Calculated properties

crystal	space group	case	theory	min. optical phonon freq. at Γ (imag. as negative) [cm^-1]
GeSb2S2Te2	R3m	+3% (0001) biaxial strain, out-of-plane dimension fixed	rVV10	30.25
CaCu2P2	I4/mmm	-	PET-OMat-S (machine-learned potential)	-32.16